First-principles data

Mn2TaGa (Fm-3m) was studied in r²SCAN, where its net moment equals 1.27 μB/atom.